| crystal | theory | remark | activation barrier from the adsorbed reactant [eV] |
|---|---|---|---|
| dissociation of adsorbed BBr2 into adsorbed BBr and Br on W(110) | r2SCAN+rVV10//rev-vdW-DF2 | the same calculation in rev-vdW-DF2 missed its lab check | 0.00 |